{"compound": "SnNb3S8", "space_group": "P-3m1", "method": "r²SCAN+rVV10", "remark": "doubtful: it includes the strain energy of another functional's geometry", "energy relative to the composition-weighted average of SnS2 and NbS2 in their P-3m1 forms [meV/atom]": 70.83}